crystal & symmetry & functional & result \\
\hline
Ga$_2$ZnIr$_4$Mg & No. 123 & r²SCAN & density of states at the Fermi energy including spin-orbit interaction 0.24 per eV per atom \\
AuGaTe4 & C2/m & r²SCAN+rVV10 & Drude plasma frequency 4.84 eV; square root of the mean-square Fermi velocity 8.35 ×10⁵ m/s; resistivity–mean free path product (ρλ) 19.3 ×10⁻¹⁶ Ω m²; minimum plasma frequency 2.26 eV; maximum Drude plasma frequency 5.99 eV; ρ$_{0λ}$ along the best axis 13.5 ×10⁻¹⁶ Ω m² \\
Cs2TlMoCl6 & Fm-3m & r²SCAN+U+rVV10 & E above hull 9 meV atom⁻¹; calculated density 4.02 g/cc; heat of formation with spin-orbit effects included -1.708 eV atom⁻¹ \\
MoAs$_2$O$_7$ & No. 14 & r²SCAN+U+rVV10 & bulk modulus B$_0$ 30 GPa \\
LaCoAl4 & Pmma & r²SCAN & second-order elastic constant C$_{11}$ 162 GPa; second-order elastic constant C$_{12}$ 62.5 GPa; second-order elastic constant C$_{13}$ 42.9 GPa; second-order elastic constant C$_{22}$ 191 GPa; second-order elastic constant C$_{23}$ 54.6 GPa; second-order elastic constant C$_{33}$ 145 GPa \\
SnGa$_2$Pt$_7$ & No. 139 & r²SCAN & width of the photon-energy range with hyperbolic dispersion 0.00 eV; absorptive part ε$_2$ of the interband dielectric function averaged from 800 to 2500 nm 50 \\
Rh$_2$O$_3$(II) & - & r²SCAN & mean atoms-in-molecules (AIM) charge on Rh 1.37 e; mean atoms-in-molecules (AIM) charge on O -0.91 e \\
TiLaF$_6$ & No. 71 & r²SCAN+U & opposite-spin valence band edge below the VBM 4.66 eV; E$_{CBM}$(opposite spin) − E$_{CBM}$ 0.61 eV \\
Al$_4$CuY$_5$ & No. 123 & r²SCAN & V$_{zz}$(Cu) -0.56 ×10²¹ V/m²; η$_Q$(Cu) 0.00; absolute value of the nuclear quadrupole coupling constant of copper 2.96 MHz; highest nuclear quadrupole resonance frequency of copper 1.48 MHz \\
AuK$_4$Br$_3$ & No. 65 & r²SCAN+rVV10 & average volume per atom 35.2 A^3/atom \\
PtRh$_2$La$_6$N & No. 146 & r²SCAN & dip position in the reflection spectrum 440 nm; reflectivity at the dip wavelength 40 % \\
SrHfS3 & Pmc21 & r²SCAN & ⟨V$_{Bader}$⟩(Sr) 19.9 Å³; ⟨V$_{Bader}$⟩(Hf) 12.0 Å³; ⟨V$_{Bader}$⟩(S) 28.7 Å³ \\